carbon–phosphorus neutral-atom pair in isolation, b = 0 trajectory on the lowest electronic state found, as a function of relative translational energy by scalar-relativistic ωB97M-V (remark: not checked against measurements) -> minimum internuclear distance at a collision energy of 1 eV 1.200 Å, minimum internuclear distance at a collision energy of 3 eV 1.164 Å, minimum internuclear distance at a collision energy of 10 eV 1.074 Å, minimum internuclear distance at a collision energy of 30 eV 0.930 Å, minimum internuclear distance at a collision energy of 100 eV 0.691 Å, minimum internuclear distance at a collision energy of 300 eV 0.4738 Å